Calculated properties

rev-vdW-DF2 gives the band of the symmetric C-H stretch of CH3 bonded to In (2 modes per cell) at the reacting site after the step InMe3 → InMe2* + Me* on Ru(0001) with a (2×2) O adlayer at quarter-monolayer coverage in hcp hollows (1.0 nm² supercell) (remark: not checked against measurements; the product may have lower forms) an absolute IR intensity A per cell (E-field perpendicular to the surface) of 2.8 km/mol.

r²SCAN with semicore states gives an O atom (bonded to 3 Ga at 1.86 to 1.95 Å) in a-GaZnO (Ga:Zn = 5:1) (pristine structure from quench run 3) (remark: such values missed their lab check; a learned potential made the glass) a C_Q (e²qQ/h) of ¹⁷O of 5.97 MHz.

LAK on r²SCAN geometries predicts that an H atom (neighbours Ga at 1.59 Å (which has 3 O), Ga at 2.19 Å (4 O); nearest O at 2.46 and 2.58 Å) at an O vacancy holding one H (charge 0; as H on metal; the missing O was bonded to 3 Ga; nearest metals Ga at 1.9 Å, Ga at 2.1 Å, Ga at 2.1 Å, Ga at 3.1 Å and Ga at 3.6 Å) in am-Ga2O3 (remark: not checked against measurements; a learned potential made the glass; this form is never the stable one in HSE06) has an isotropic hyperfine constant A_iso of ¹H of 4.7 MHz, a ¹H HFCC (smallest-magnitude principal component) of 3.7 MHz, an A_mid(¹H) (hyperfine principal value of intermediate magnitude) of 4.1 MHz and a strongest principal hyperfine coupling to the hydrogen-1 nucleus of 6.3 MHz.

r²SCAN+rVV10 predicts that the etch step *RuCl3 + *Cl → RuCl4(g) (the Ru is an adatom, and takes Cl from the terrace) on RuAl(110) with 4.0 Cl per nm² on the terrace (surface unit cell of 1.00 nm²) (remark: r2SCAN+rVV10's magnetism here may be an artefact) has a Bader atomic charge of the reacting aluminum atom in the transition-state structure of 2.05 e and a Bader atomic charge of the reacting chlorine atom in the transition-state structure of -0.56 e.

LC-ωPBE-D3(BJ)/SMD//B3LYP-D4 predicts that the step Si(OH)3(N(CH3)(SiH3)) + HF → SiH3(NHCH3) + SiF(OH)3 in aqueous medium (purely implicit solvation in pure water, undissociated molecules at 1 M) (remark: checked against only a few measurements; the continuum hydrates HF too weakly) has a Gibbs free energy of reaction at 25 °C of -74.0 kJ mol⁻¹.

HSE06 hybrid DFT predicts that a S_{O}-S_{O} pair in wurtzite zinc oxide (charge +1, spin 1/2, about Cs symmetry, nucleus: O with 4 Zn at 1.93 to 1.99 Å, 3.36 Å from the atom with the most spin, mean of 4 alike) (remark: this charge is never the stable one) has an isotropic ¹⁷O HFCC of -1.02 MHz, a ¹⁷O anisotropic HFCC A_aniso (A∥ = A_iso + 2A_aniso) of -2.07 MHz, a quadrupolar coupling constant χ of oxygen-17 of -0.65 MHz, a η_EFG of 0.54, a Voronoi atomic spin population ρ of 0.010 electrons and a l = 1 component of the spin population in the atom's PAW sphere of 0.010 electrons.

ωB97M-V//ωB97X-D3(BJ) gives gaseous Cu(acac)(C2Me2) (name: (acetylacetonato)(2-butyne)copper) a cation relaxation energy (E_relaxed − E_neutral geometry) of -0.66 eV.

rev-vdW-DF2 gives atomic H on CsCl-type RuSi (110), Ru/Si termination, F precoverage 10.3 nm⁻² (0.97 nm² surface supercell) (remark: the surface itself rearranges; the layer rearranges into a lower form than its reference; an adsorbed state may be short-lived; the layer has a lower arrangement that the search missed; the search may have missed a lower arrangement of the layer; may include a further rebuilding of the surface; the layer is metastable) a net charge of the adsorbed species by Bader analysis of -0.27 e, a work-function difference between the surface with and without the adsorbate of 0.00 eV and a maximum harmonic vibrational wavenumber of the adsorbate of 1818 cm^-1.